Calculated properties

orthorhombic SnLa31O32Se8S16 in Pmm2, orthorhombic; r²SCAN; formation energy -3.07 eV/atom
monoclinic Ga2PtK in P2_1/c, monoclinic; r2SCAN+rVV10; volume 24.3 Å³/atom
Ba4Zr3TiO12 in Im-3m; r2SCAN+rVV10; shear modulus 103 GPa; Young's modulus 256 GPa
cubic MoCaBa2O6 (110) in Fm-3m, cubic; r²SCAN; ionization energy 5.11 eV
monoclinic TaPbSr4N3 in P2_1, monoclinic; r²SCAN; formation energy -1.06 eV/atom
monoclinic V2Rb4O7 in C2/m, monoclinic, start: HSE06; GW (G0W0@HSE06); calculated band gap 6.64 eV
orthorhombic CoHPO3·H2O in Ama2, orthorhombic; r2SCAN+U+rVV10; largest atomic moment 2.62 μB; magnetisation 0.00 T; lead of parallel spins over the best other order -4 meV per magnetic atom
monoclinic PdCd7Hg8O16 in P2_1/c, monoclinic, species: O2; HSE; energy to give off O2 0.95 eV per molecule; mass that the first step gives off as O2 0.9 %
GaCsSe2-mC64 (001) in C2/c, monoclinic; r²SCAN; surface energy 0.19 J/m2
triclinic SnAl16Cu16Te15S16 in P1, triclinic, spin-paired calculation; B3LYP; density 4.32 g/cm³
rhombohedral TlMgF3 (thallium magnesium trifluoride) in R-3m, rhombohedral; r²SCAN; density 6.59 g/cm³; energy above competing phases 17 meV/atom; cohesive energy 4.34 eV/atom
triclinic FeWO4 (iron(II) tungstate) in P-1, triclinic; r2SCAN+U; overpotential of oxygen evolution 1.20 V; free energy of the step from OH to O 2.43 eV; free energy of adsorbed OH 0.75 eV
Bi2O3 in Pa-3; r²SCAN; energy above competing phases 28 meV/atom
rhombohedral Sn2ZnCdO6 in R-3, rhombohedral; r²SCAN; formation energy -1.68 eV/atom
cubic PdGeSb in P2_13, cubic; r²SCAN; volume 20.8 Å³/atom
tetragonal Be3Ni (101) in I4/mmm, tetragonal, spin-paired calculation; r²SCAN; surface energy 2.47 J/m2
monoclinic SnMg2GeP4 in Pc, monoclinic; r2SCAN+rVV10; bulk modulus 68 GPa
monoclinic Nb3BiAgNa11O16 in Cm, monoclinic; r2SCANh; net magnetic moment 0.00 μB/atom
Cu14B14PoSe13S14 in P1; r2SCANh; calculated band gap 2.15 eV
La3Cu3As4 in I-43d; r²SCAN; volume 21.1 Å³/atom
orthorhombic NaC2H in Pbcm, orthorhombic; r2SCAN+rVV10; density 1.70 g/cm³; energy above competing phases 56 meV/atom; cohesive energy 4.82 eV/atom; states at Fermi level 0.04 per eV per atom
orthorhombic MgLa2Te3Se in Pnma, orthorhombic; r²SCAN; density 4.82 g/cm³; energy above competing phases 74 meV/atom; cohesive energy 4.40 eV/atom
cubic KFeO2 (potassium monoferrite) in P2_13, cubic; GGA-PBEsol; density 3.24 g/cm³; energy above competing phases 24 meV/atom
orthorhombic CuNi2MnMg2 in Cmcm, orthorhombic; r²SCAN; volume 13.9 Å³/atom